First-principles data

r2SCAN gives IrRuNb6 [Pm-3] (remark: metallic, and in good metals electrons carry most of the heat) a Pugh's ratio B/G of 2.25, a longitudinal acoustic velocity of 5.91 km s⁻¹, a sound velocity vT (shear mode) of 3.12 km s⁻¹, a Debye sound velocity vD of 3.49 km s⁻¹, a Debye temperature of 404 K and a κL,min of 1.0 W/m·K.
r2SCAN predicts that Sn2Ir2RhMgY3 [Amm2] has an electric field gradient Vzz at Sn of 4.42 ×10²¹ V/m² and a ηQ(Sn) of 0.07.
r2SCAN predicts that ordered V3In0.25Al0.75 [Pmmm] has a net spin moment of 0.0 μB/atom.
r2SCAN+rVV10 gives HfGeSe3 [Pnma] a conduction-band effective mass of 0.54 m_e.
r2SCAN predicts that ZnAuLa [P-6m2] has a reflectance at a wavelength of 450 nm of 48 %, a reflectance at a wavelength of 550 nm of 62 %, a reflectance at a wavelength of 633 nm of 69 % and a reflectance at a wavelength of 650 nm of 70 %.
r2SCAN gives Fe5Ge [Cmmm] a formation enthalpy of 0.0 eV atom⁻¹.
HSE06 gives CsTlCo2Br8 [P-1] a theoretical Eg of 1.7 eV.
r2SCAN predicts that Ir4ZrSr2Ge3 [P-4m2] has an interband contribution to ε2 at 0.5 eV of 36, an interband contribution to ε2 at 0.75 eV of 23, an interband contribution to ε2 at 1 eV of 19, an interband contribution to ε2 at 1.25 eV of 21, an interband contribution to ε2 at 1.5 eV of 21 and an interband contribution to ε2 at 2 eV of 14.
r2SCAN gives Au4Ag3 [I4/mmm] a mean imaginary dielectric constant ε₂ due to interband transitions at wavelengths of 800 to 2500 nm of 26.
r2SCAN+SOC gives CdB3O3(OH)5·H2O [P-1] a SOC-induced valence-band spin splitting of 0.00 meV, a VB spin-splitting coefficient α of 0.00 eV Å, a spin splitting ΔCB of 0.00 meV and a conduction-band spin-splitting coefficient α of 0.00 eV Å.
r2SCAN gives YNiRu2C [P4/mmm] a formation enthalpy of -0.2 eV atom⁻¹.
r2SCAN+rVV10 predicts that RhPd2Te6 [C2/m] has an electric field gradient Vzz at Pd of -1.22 ×10²¹ V/m², a ηQ(Pd) of 0.57, a Pd quadrupolar coupling magnitude of 19.4 MHz, a highest NQR transition frequency for Pd of 5.53 MHz, an electric field gradient Vzz at Rh of 1.60 ×10²¹ V/m² and a ηQ(Rh) of 0.84.